DFT results

Pr₂Co₃CuB₄ (C222) / PBEsol (remark: doubtful: the cell and its end members may not have kept one structure) / energy of mixing ΔE$_{mix}$ (reference states: PrCo$_2$B$_2$ and PrCu$_2$B$_2$, both in space group I4/mmm): 48.48 meV atom⁻¹